First-principles data

amorphous SiO2 with 4.1 OH per nm², surface O atom (bonded to Si, and to Ge of the adsorbate; 0.3 Å below the adsorbate-free surface's top heavy atom; one of 2 alike) beside the adsorbed product of the step O-H* + O-GeI3* → (O)2GeI2* + HI (earlier: GeI4 binds at O-H and loses I as HI), coverage 0.69 per nm²
functional: HSE06 ΔSCF on r²SCAN+rVV10 geometries
remark: its lab check passed, but had no case like this; one small patch, and a learned potential made the glass; the surface is metastable, as it has a lower form; the product may have lower forms
BE(O 1s) relative to E_vac of the surface prior to adsorption (single-line experimental calibration): 537.86 eV
O 1s BE shift from the substrate signal: -0.31 eV

monoclinic HfO2, selenium substitutional on oxygen, charge +3, spin 1/2, on the O site with 3 Hf at a mean 2.08 Å, about C1 symmetry, nucleus: O with 1 Se at 1.93 Å and 3 Hf at 2.17 to 2.30 Å, 1.93 Å from the atom with the most spin
functional: PBEsol on HSE06 geometries
remark: this charge is never the stable one
¹⁷O hyperfine coupling (A_xx + A_yy + A_zz)/3: -23.2 MHz
A_dip(¹⁷O) (A∥ = A_iso + 2A_dip): -21.4 MHz
nuclear quadrupole coupling constant of ¹⁷O: -5.32 MHz
integrated spin magnetization in the atom's Voronoi volume: 0.131 electrons